SCAN+rVV10 gives Cs6P2Se5S (#8) (remark: doubtful: it includes the strain energy of another functional's geometry) a formation energy per atom of -1.1 eV per atom. PBEsol predicts that Sc4Li2Al3Ga (#38) has a formation energy per atom of -0.3 eV per atom. PBEsol gives TiRuRhAl (#216) a formation energy per atom of -1.0 eV per atom. LDA gives Ti2NbRu3 (#123) a formation energy per atom of -0.6 eV per atom. HSE06 gives Zr6MoAg (#12) (remark: doubtful: it includes the strain energy of another functional's geometry) a formation energy per atom of 0.0 eV per atom. r2SCAN predicts that MnRe3Al2 (Amm2) has a formation energy per atom of -0.2 eV per atom. r²SCAN+SOC gives Pd3Te2 (Cmcm) (remark: doubtful: it includes the strain energy of another functional's geometry) a formation energy per atom of -0.3 eV per atom. r2SCAN gives Fe4Ni3 (#160) a formation energy per atom of 0.0 eV per atom. SevenNet-0 (machine-learned potential) gives TiNi (Cmcm) a formation energy per atom of -0.4 eV per atom. Experimentally, TiNi (phase not stated) has a formation enthalpy of -66.53 kJ/mol (298 K). rev-vdW-DF2 predicts that Sn3Te2S2 (#12) has a formation energy per atom of -0.3 eV per atom. PET-OMat-S (machine-learned potential) gives Y6BiSe5 (#12) a formation energy per atom of -1.6 eV per atom. PBEsol gives Ga4SeSTe4 (#8) a formation energy per atom of -0.4 eV per atom. vdW-DF-C09 predicts that HgTl4S2 (#2) (remark: doubtful: it includes the strain energy of another functional's geometry) has a formation energy per atom of -0.3 eV per atom. rev-vdW-DF2 gives WSSe (#62) (remark: doubtful: it includes the strain energy of another functional's geometry) a formation energy per atom of -0.8 eV per atom. r²SCAN+D3(BJ) predicts that In2Sb2TeS5 (#8) has a formation energy per atom of -0.5 eV per atom. vdW-DF3-opt2 predicts that a sheet of HfZrS2Se2 (Cm) (1 layer) (remark: doubtful: it includes the strain energy of another functional's geometry) has a formation energy per atom of -1.5 eV per atom.